| formula | space group | case | method | remark | result |
|---|---|---|---|---|---|
| gas-phase dissociative electron attachment e⁻ + Ti(NHMe)(NMe2)3 → Ti(NMe2)3 + NHMe⁻ | - | - | ωB97M-V//ωB97X-D3(BJ) | not checked against measurements | reaction threshold energy from thermochemistry at 0 K 3.07 eV |
| amorphous Ga-Zn oxide (Ga:Zn = 1:5) | - | O atom (bonded to 1 Ga and 3 Zn; 2.82 Å from the defect) at interstitial H (charge -1; as H on metal; nearest metals Zn at 1.6 Å, Zn at 1.7 Å, Zn at 2.5 Å, Zn at 3.0 Å and Ga at 3.0 Å) | r2SCAN meta-GGA | not checked against measurements; a learned potential made the glass; usually not the lowest form at this charge; includes a lasting rearrangement of the glass; without the cell's charged background, about 0.2 eV higher per unit of positive charge; with the core hole its sign may differ | ΔEB(O 1s, initial state) with respect to the pristine-film O average 0.27 eV; O 1s BE shift (initial state only, same atom, defective minus pristine) 0.39 eV |
| parallel bilayer WSi₂N₄ at the midpoint between the AbBcBbA BcCaCcB and AbBcBbA CaAbAaC stackings | - | biaxially strained by -2%, stacking written from the bottom layer up, anion sites capitalized | optB86b-vdW | not checked against measurements | energy relative to AbBcBbA BcCaCcB stacking 9.99 meV per unit cell; interlayer spacing d (between the facing atomic planes) 3.066 angstrom |
| isolated Ni adatom at the A-type step (square microfacet) of Re(0001) | - | - | transition-state theory on r2SCAN+rVV10 | this method missed its lab check on barriers | Γ_hop per path on the terrace at 25 °C 2.8e+06 s⁻¹; Γ_hop per path on the terrace at 100 °C 4.8e+07 s⁻¹; Γ_hop per path on the terrace at 250 °C 1.2e+09 s⁻¹; Γ_hop per path on the terrace at 400 °C 7.5e+09 s⁻¹ |
| cubic magnesium monoxide | Fm-3m | pair made of N replacing O and a vacancy on the O sublattice, charge +2, spin 1/2, about C2 symmetry, nucleus: Mg with 5 O at 2.08 to 2.13 Å and 1 N at 2.22 Å, 2.22 Å from the atom with the most spin, mean of 2 alike | r2SCAN on HSE06 geometries | - | N↑ − N↓ in the atom's Voronoi cell -0.004 electrons |
| tetragonal titanium trialuminide | I4/mmm | Cd replacing Ti | r2SCAN meta-GGA | - | net Bader charge of cadmium -0.60 e; magnetic moment on the Cd atom 0 μ_B; relaxation volume 7.4 Å3; nearest Cd–Al separation 2.77 angstrom |
| the gas-phase abstraction Ir(EtCp)(CO)2 + CH3 → Ir(cyclo[C(CHCH3)CHCHCHCH])(CO)2 + CH4 | - | - | ωB97X-D3(BJ) | - | Hirshfeld partial charge on the Ir atom of the first product 0.05 e; newly formed C–H bond distance in product 2 1.10 angstrom; MBO of the newly formed C–H bond in product 2 1.00; q_Hirshfeld(C) in product 2 -0.17 e |
| cubic Y2O3 | Ia-3 | Ca on Y's site next to Ge on Y's site, charge +2, spin 1, on the Y site with 6 O at a mean 2.28 Å and the Y site with 6 O at a mean 2.28 Å, about C1 symmetry, nucleus: O with 3 Y at 2.25 to 2.35 Å, 4.65 Å from the atom with the most spin | DD-PBE0 on HSE06 geometries | - | a_iso(¹⁷O) -21.7 MHz; anisotropic ¹⁷O hyperfine coupling constant b (A∥ = a + 2b) -62.2 MHz; ¹⁷O NQCC -15.1 MHz; N↑ − N↓ in the atom's Voronoi cell 0.846 electrons |
| loss of one Cl atom from adsorbed RhCl(PF₃)₂ to the Rh(211) surface, leaving Rh(PF₃)₂* and Cl*, at a chlorine precoverage of 5.6 atoms per nm² | - | A = 1.78 nm² | optB88-vdW//rev-vdW-DF2 | the same calculation in rev-vdW-DF2 missed its lab check on clean surfaces' barriers; a bond is so stretched that an adsorbate may be little more than its pieces; an adsorbed state may be short-lived; it may split as it lands; the saddle has no imaginary mode on a rigid slab | activation energy from the adsorbed reactant 0.22 eV |
| a shorted capacitor of polar (Pca21) Hf0.5Zr0.5O2 (001) between W(110) electrodes | - | 8 cation planes thick, ordered alloy, bcc W strained to fit the film, abrupt single-domain model, polarization counted from cubic fluorite, with Nb in place of the metal of the electrode's first plane at its top interface, polarized toward the top interface, at the interface that the polarization points toward | r2SCAN+rVV10 | not checked against measurements; the film reconstructed here | surface density of contacts between the film's Hf and the electrode's Nb 13.9 per nm²; d_min(Hf_film–Nb_electrode) 2.92 angstrom; mean separation of film Hf and electrode Nb atoms in contact across the interface 3.32 angstrom |
| monoclinic HfO2 | P21/c | Y on Hf's site next to interstitial Cu, charge -2, atom: Y with 7 O at 2.15 to 2.36 Å, part of the defect | r2SCAN meta-GGA | - | ground-state Bader charge of Y 2.22 e |
| Si(110)/SiO₂ interface | - | Si dangling bond (backed by three Si, a centre of the Pb family) near the interface, 0.9 Å into the Si from interface 1, total charge 0, reaction: Si• + NH3 → Si-NH2 + H | LC-ωPBE | one path at one site in one model; the bonds that change differ from those named; the released atom ends up bonded, not free; the products have a lower arrangement; not checked against measurements | reverse activation energy 0.53 eV |
| Al(Me-amd)(C2H5)2 adsorbed on Al/Cu-terminated θ-CuAl2(101) | - | Me-amd: N,N'-dimethylacetamidinate | RPBE//rev-vdW-DF2 | the same calculation in rev-vdW-DF2 missed its lab check | adsorption energy ΔE_ads (exothermic negative) 0.19 eV; E_f (vs. Al(s), CH₄(g), NH₃(g), H₂(g)) 7.75 eV |
| zinc-blende gallium monoarsenide | - | pair made of O replacing As and Si replacing Ga, charge +1, spin 1/2, about C1 symmetry, nucleus: As with 4 Ga at 2.44 to 2.46 Å, 2.46 Å from the atom with the most spin | HSE06 hybrid DFT | this charge is never the stable one | ⁷⁵As nuclear quadrupole coupling constant -16.6 MHz; quadrupole asymmetry parameter 0.74; N↑ − N↓ in the atom's Voronoi cell 0.056 electrons; atomic s spin population ρs (PAW sphere) 0.004 electrons; p-projected spin magnetization within the atom's PAW sphere 0.021 electrons; Nd↑ − Nd↓ in the atom's PAW sphere 0.002 electrons |
| fifth intermediate in the aqueous cleavage of the Si-N bond of Si(NH2)2(OH)-N(SiH3)2 (a cluster model of silicon nitride) by HF with HCl | - | 3 further explicit waters, etchant at 1 mol/L, its parts already together, associative path; at this point: adduct | B3LYP-D4/C-PCM | - | Si–N distance to the leaving group 2.002 angstrom; interatomic distance between Si and F in the new bond 1.710 angstrom; ∠(new ligand–central atom–leaving group) 88 degrees |
| second intermediate in the aqueous cleavage of the Si-O bond of Si(OSiH₃)₂(OH)-OH (a cluster model of SiO₂) by HF₂⁻ with NH₄⁺ | - | 3 further explicit waters, etchant at 1 mol/L, its parts already together, associative path; at this point: adduct | ωB97M-V/SMD//B3LYP-D4 | - | Si-O WBO (bond to leaving group) 0.73; IAO-derived charge of the silicon center 1.91 e; IAO charge on the leaving O -0.91 e; Si-F Wiberg bond order (new bond) 0.49 |
| a-In–Ga–Zn–O with cation ratio In:Ga:Zn = 5:1:3 | - | O atom (bonded to 2 In and 2 Zn at 1.92 to 2.18 Å), no defects, quench #5 | LAK on r2SCAN geometries | such values missed their lab check; a learned potential made the glass | C_Q(¹⁷O) -1.11 MHz |
| deposition of W(s) from WBr₅(g) and 5/4 N₂H₄(g), releasing 5/4 N₂(g) and 5 HBr(g) | - | - | ωB97M-V with measured sublimation enthalpies | this method missed its lab check | reaction enthalpy ΔH at T = 298 K -1.15 eV |
| zinc-blende indium monophosphide | F-43m | pair made of Se replacing P and a vacancy on the P sublattice, charge +1, spin 1/2, about C1 symmetry, nucleus: In with 3 P at 2.56 to 2.62 Å and 1 In at 3.29 Å, 4.1 Å from the atom with the most spin | r2SCAN on HSE06 geometries | this charge is never the stable one; the isotropic part lacks core polarization; in a test radical the isotropic part was over 25% off the all-electron value | indium-115 isotropic HFC constant 1490 MHz; ¹¹⁵In dipolar hyperfine coupling T (A∥ = A_iso + 2T) 55.8 MHz |
| Ga substituting for As near the pseudomorphic In₀.₅Ga₀.₅As/InP(001) interface | - | d_int = 6.7 Å in In₀.₅Ga₀.₅As (interface #1), 1NN shell: 2 Ga, 2 In | r2SCAN meta-GGA | one site in one model; shallow levels aren't counted | stable charge state across the In₀.₅Ga₀.₅As band gap 0.00 e |
| aqueous-phase scission of the silicon–oxygen bond in SiF₃-OSiH₃ (a molecular model for SiO₂) by the OH⁻ ion | - | explicit solvation by 6 further H2O, 1 mol dm⁻³ etchant, by an associative mechanism | PBE0-D3(BJ)/SMD//B3LYP-D4 | this method missed its lab check | Gibbs free energy of activation ΔG‡ at 25 °C for the greatest climb from the reactants or any previously reached minimum 52.0 kJ mol⁻¹; log10 of the Eyring rate constant per bond (s⁻¹) at 25 °C and 1 M etchant 3.7 |
| free monolayer of h-BN | - | one impact of a neutral 15 eV Ar atom, incident along the normal, on a line that passes 0.71 Å from B at the top and 0.73 Å from N at the top, slab at 0 K | r2SCAN molecular dynamics | one trajectory, not a mean | largest depth attained by Ar along the inward normal from the uppermost host atom (negative above it) -1.10 angstrom; distance of closest approach between the projectile and any B atom 1.66 angstrom; distance of closest approach between the projectile and any N atom 1.95 angstrom; max. recoil energy (target B atoms) 1.48 eV; max. recoil energy (target N atoms) 4.02 eV |
| parallel bilayer of CdI2-type ZnCl2 on GaS sliding from AbbA BcA to AbbA CaB stacking | - | atomic planes listed from the bottom, A/B/C for anions, layers strained to share one in-plane unit cell | r2SCAN+rVV10 | not checked against measurements | unit-cell parameter 3.559 angstrom; in-plane biaxial strain of the GaS layer -0.49 %; biaxial strain of the CdI2-type ZnCl2 layer 0.92 %; change in the vacuum-to-vacuum electric potential difference, top minus bottom 4.1 mV; switchable 2D polarisation (half the magnitude of the change in vertical dipole per unit area) 0.018 pC/m; interlayer binding energy (in AbbA BcA stacking) 13.71 meV/Å² |
| bare TiO₂ anatase (101) surface | - | surface O atom (bonded to 2 Ti, and to Hf of the adsorbate; level with the adsorbate-free surface's top heavy atom; one of 2 alike) beside intact adsorbed HfCl4, areal coverage of 0.86 per square nanometer | HSE06 ΔSCF on r2SCAN+rVV10 geometries | its lab check passed, but had no case like this | O 1s BE (vs. E_vac of the adsorbate-free surface, one-point calibration to experiment) 535.86 eV; ΔBE(O 1s) vs. the substrate peak 0.21 eV |
| B3 aluminium arsenide | - | aluminum–arsenic divacancy, charge 0, atom: As with 3 Al at 2.40 to 2.43 Å, 2.2 Å from the defect | PBEsol ΔSCF on r2SCAN geometries | such values missed their lab check; one k-point can split like atoms by about 0.3 eV | change in arsenic 3d binding energy from its perfect-crystal value -0.86 eV |
| the reaction cyclo[CH2CH2CH2CH2CH2]* → cyclo[CH2CH2CH2CH2CH]* + H* on Al-terminated NiAl(100) | - | - | harmonic transition-state theory on rev-vdW-DF2 | this method missed its lab check on barriers | log10 of the forward rate constant in s⁻¹ at 200 °C 4.6; log10 of the forward rate constant in s⁻¹ at 300 °C 5.8; log10 of the forward rate constant in s⁻¹ at 400 °C 6.7; log10 of the reverse reaction rate per site in s⁻¹ at unit coverages and 300 °C 0.3; log10 of the reactive sticking probability at 300 °C -6.4 |
| monoclinic indium gallium zinc oxide | P2/m | pair made of Sn replacing Ga and a vacancy on the In sublattice, cations ordered, In site, first shell of 6 O with mean distance 2.19 Å, m_tot = 2 μB at q = +2 and 1 μB at q = +1 | DD-r2SCAN + one-dimensional multiphonon theory with HSE06 coupling | the same atoms are lower as another defect; from an extrapolated curve; such values missed their lab check badly, and real capture can be far faster | direct non-radiative multiphonon capture cross-section for holes at room temperature, defect initially in charge state +1 1.1e-18 cm² |
| P21/c Hf₀.₅Zr₀.₅O₂ with 3.12% of the cations replaced by Sr and 3.12% by W | - | σ = 0, single SQS configuration, Hf₁₅Zr₁₅SrWO₆₄ | r2SCAN meta-GGA | - | average clamped static dielectric constant 19.8; smallest eigenvalue of the static εr tensor at zero strain change 16.1; second-largest principal static permittivity at constant strain 20.8; largest principal static dielectric constant at fixed strain 22.6 |
| amorphous HfO2 on amorphous SiO2 | - | O atom (bonded to 1 Si at 1.62 Å and 1 Hf at 1.96 Å with an angle of 141°; 3.8 Å from the defect's centre; 0.7 Å into the amorphous SiO2 from the interface) at interstitial O (charge -2; 1.1 Å into the amorphous HfO2 from the interface) in a stack | r2SCAN ΔSCF on HSE06 geometries | atoms' shifts narrowly missed their lab check; one small model of the interface; includes this model's interface dipole | core-level shift (CLS) of O 1s from its mean binding energy inside the pristine (defect-free) amorphous HfO₂ 0.20 eV |
| reactant complex (RC) of the protolysis SnCl₂(g) + CH₃SH(g) → Sn(CH₃S)Cl(g) + HCl(g) | - | S = 0 | ωB97X-D3(BJ) | - | d(Sn–Cl) for the bond broken by the reaction 2.40 angstrom; MBO of the Sn–Cl bond that breaks in the reaction 0.88; d(H–S) for the bond broken by the reaction 1.34 angstrom; MBO of the H–S bond that breaks in the reaction 0.95; Sn-S bond distance (bond that forms during the reaction) 2.77 angstrom; Sn-S MBO (bond formed on reaction) 0.44 |
| otherwise clean Si₀.₅Ge₀.₅(001)(2×1) of an unrelaxed epilayer lattice-locked to silicon, −2.0% biaxial strain | - | reaction SiHCl2* → SiHCl* + Cl* (decomposition of an adsorbed fragment; the group's Cl moves to a surface Si atom that is three or more bonds from its site, and its Si atom bonds to a surface Si atom that is two bonds from its site) at the two atoms of one dimer (Si-SiHCl2 and Si-H), surface supercell of 2.36 nm² | rev-vdW-DF2//r2SCAN+rVV10 | r2SCAN+rVV10 missed its lab check on barriers; a state with two lone dangling bonds may have a lower, spin-polarized form; one random arrangement of the alloy | activation energy Ea 0.59 eV; reverse activation energy 0.88 eV |
| Sn-doped m-ZrO₂ (P21/c), 6.25 cat% Sn | - | +2% biaxial strain relative to the polar phase's (001) plane, lowest-energy orientation for this phase, one Zr₃₀Sn₂O₆₄ SQS cell | r2SCAN+rVV10 | - | mean Bader charge on Sn atoms 2.60 e; mean Bader charge on Zr atoms 2.69 e; mean Bader charge on O atoms -1.34 e |